Formula  Symmetry  Case  Theory  Result
In3GaP4  I212121  neutral P-on-In antisite (site 2 of 3), 32-atom cell  PBEsol  average outward displacement of the defect's nearest neighbors -0.142 angstrom; largest atomic shift in the host crystal 0.161 angstrom
trigonal ordered Cd0.125Zn0.875O  P3m1, No. 156  neutral point defect V_O (site 1 of 8), relative to the pure elements, supercell of 48 atoms  r2SCAN+D4  E_f 4.27 eV
CaScSe2  P4/nmm  (100) surface, 9.9 Å film  vdW-DF-cx  work function 2.32 eV
trigonal Hf-Cu-Zn compound Hf2CuZn6  P-3m1, No. 164  -  BEEF-vdW  density of states within about 0.2 eV of the Fermi energy 0.613 states/eV per atom
orthorhombic Rb2AgBr3Cl  Amm2, No. 38  -  AM05  density of states within about 0.4 eV of the Fermi energy 0.341 states/eV per atom
Ni6Pd2Sn3Sb  Pmm2  -  r2SCAN  E_form -0.12 eV atom⁻¹
rhombohedral hafnium tantalum oxide Hf3TaO  R-3m, No. 166  -  PBEsol  density of states within about 0.4 eV of the Fermi energy 0.644 states/eV per atom
monoclinic scandium hafnium niobium nitride Sc2Hf3NbN6  C2/m, No. 12  -  HSE12s  density of states within about 0.4 eV of the Fermi energy 0.210 states/eV per atom
rhombohedral RbHS  R3m, No. 160  (11-20) face, film thickness 7.7 Å  HSE12s  ionization potential 5.26 eV
monoclinic ScIBr  P21/m, No. 11  sheet, 1 monolayer  r2SCAN+D3(BJ)  work function 3.28 eV
Hg2Be3Se3Te2  Cm  -  PBEsol  median ħω of optical transitions 4.222 eV
tetragonal Sc-Ta-Co compound Sc2TaCo3  P4/mmm, No. 123  -  PBEsol  density of states within about 0.4 eV of the Fermi energy 0.820 states/eV per atom; spin polarization near the Fermi level 4.71 %; GH 57.80 GPa; E_VRH 152.6 GPa; elastic stiffness c11 214.6 GPa; elastic stiffness c12 109.3 GPa